Q: What does hybrid DFT (HSE06) give for chalcopyrite zinc silicon arsenide (under 0.5 GPa)?
A: The theoretical lowest direct bandgap is 1.786 eV.
As measured, ZnSiAs2 (chalcopyrite, I-42d) at ambient pressure has a smallest direct gap of 2.12 eV (300 K, A transition, pseudodirect material).

Task: estimate the GLLB-SC result for Y2BiSbSe6 in Pm (on the lattice of Y2BiSbS6).
Answer: theoretical VBM–CBM gap 1.14 eV

Q: What does DFT (r2SCAN) give for Cu4In3GaO8 in #164?
A: The electron band mass is 0.49 mₑ.

Q: What does r2SCAN+SOC give for La3YS4 in #65?
A: The mean atomic volume is 24.4 Å³ per atom.

Task: estimate the DFT (r2SCAN) result for Ta4NiIr7 in #12 ((001) plane strained biaxially by -1%).
Answer: frequency of the lowest Γ-point optical mode (negative values denote imaginary frequencies) 58.77 cm^-1

Q: What does DFT (r2SCAN) give for Ba3SnTe4 in Pm-3m?
A: The formation enthalpy is -1.59 eV atom⁻¹.

Q: What does PET-MAD-S 1.6 (machine-learned potential) give for Pb2CGe in #186?
A: The frequency of the lowest Γ-point optical mode (negative values denote imaginary frequencies) is 27.09 cm^-1.

Q: What does HISS give for Y6Co4NiPd in I4/mmm?
A: The density of states within about 0.4 eV of the Fermi energy is 0.444 states/eV per atom, the spin polarisation of the electronic states near the Fermi level is 16.34 % and the maximum site-projected spin moment is 1.617 Bohr magnetons.

Task: estimate the DFT (r2SCAN) result for MgScAg2 in Fm-3m.
Answer: electron-phonon mass enhancement parameter λ 0.334 and mean free path of electrons at room temperature 7.828 nm

Task: estimate the DFT (r2SCAN) result for MoGeSi in #123.
Answer: mean atomic volume 14.2 Å³ per atom

Q: What does DFT (r2SCAN) give for Pb2ZrHfO6 in #160?
A: The ρ_calc is 8.893 g/cm^3, the average nearest-neighbor distance is 2.109 Å, the lattice constant a is 5.878 Å, the c-axis length is 14.61 Å and the mean distance between the hafnium site and the 6 closest atoms is 2.094 Å.

Q: What does SevenNet-l3i5+D3(BJ) (machine-learned potential) give for KNa2As in #225 (remark: without LO-TO splitting)?
A: The highest Γ-point phonon frequency is 166 cm^-1.

Q: What does DFT (r2SCAN) give for Cu2NiSn in #123?
A: The ab-plane electron-phonon resistivity at room temperature is 7.939 μΩ-cm, the phonon-limited resistivity along the c axis at room temperature is 10.52 μΩ-cm, the electron-phonon mass enhancement parameter λ is 0.328 and the mean free path of electrons at room temperature is 9.583 nm.

Task: estimate the HISS result for tetragonal yttrium disilicide (+1.5% [100] uniaxial strain).
Answer: theoretical VBM–CBM gap 0.00 eV
In experiments on unstrained YSi2 (phase not stated), the band gap is 0 eV (metallic, no gap).

Q: What does DFT (r2SCAN) give for LaCN2F in #63?
A: The formation enthalpy is -1.96 eV atom⁻¹.

Q: What does vdW-DF2 give for AgCdIrH6 in #216?
A: The frequency of the lowest Γ-point optical mode (negative values denote imaginary frequencies) is -361.6 cm^-1.

Task: estimate the PET-MAD-S 1.6 (machine-learned potential) result for CaRh2InSi in #107 (under 5 GPa).
Answer: mean atomic volume 18.3 Å³ per atom

Task: estimate the optB88-vdW result for PtRh4Ti5 in P4/mmm.
Answer: theoretical VBM–CBM gap 0.00 eV

Q: What does WC give for rock-salt scandium monoselenide in #225 ((001) plane strained biaxially by +1%)?
A: The density of states within about 0.2 eV of the Fermi energy is 0.649 states/eV per atom and the mean carrier speed at the Fermi energy is 6.209 10⁵ m/s.

Q: What does GW (G₀W₀@r2SCAN) give for In2Al2P3Sb in #160 ((11-20) plane strained biaxially by -1%)?
A: The theoretical lowest direct bandgap is 1.351 eV.

Task: estimate the DFT-PBEsol result for KBrCl2 in R-3m.
Answer: electron band mass 1.11 mₑ

Q: What does LDA+U give for ordered Mg0.5Cd0.5O in #166 (remark: without LO-TO splitting)?
A: The highest Γ-point phonon frequency is 511 cm^-1.

Q: What does DFT (LDA) give for B4N2PAs in #160 (remark: doubtful: the gap is so narrow that the bands may be crossed or inverted)?
A: The theoretical VBM–CBM gap is 0.07 eV.

Task: estimate the DFT-PBEsol result for Mg4Zn3O7 in #139.
Answer: electron band mass 0.34 mₑ

Q: What does hybrid DFT (HSE06) give for Y2Fe2CSi2 in #12 (under 1.5 GPa)?
A: The mean atomic volume is 14.9 Å³ per atom.

Task: estimate the DFT (r2SCAN) result for Au4Cu in #139.
Answer: mean atomic volume 16.3 Å³ per atom

Q: What does DD-r2SCANH give for CsKBrI in #160 (-1% [0001] uniaxial strain)?
A: The theoretical VBM–CBM gap is 6.58 eV.

Task: estimate the PET-OMat-S+D3(BJ) (machine-learned potential) result for rock-salt CaO in Fm-3m (+3% uniaxial strain along [110], other dimensions held).
Answer: frequency of the lowest Γ-point optical mode (negative values denote imaginary frequencies) 241.9 cm^-1

Q: What does DFT-PBEsol give for TiFe2Co2Au in Imm2 (remark: doubtful)?
A: The frequency of the lowest Γ-point optical mode (negative values denote imaginary frequencies) is 132.7 cm^-1.

Task: estimate the r2SCAN+rVV10+SOC result for AgCuSn2 in #123.
Answer: mean atomic volume 19.7 Å³ per atom

Q: What does r2SCAN+rVV10 give for Hf2TiSnS4Se4 in C2/m (remark: doubtful: the cell and its end members may not have kept one structure)?
A: The mixing energy relative to HfTiS2Se2 and HfSnS2Se2 in the P-3m1 structure is 21.34 meV atom⁻¹.

Q: What does DFT (r2SCAN) give for NbMoVCrC2 in #99?
A: The formation enthalpy is -0.28 eV atom⁻¹.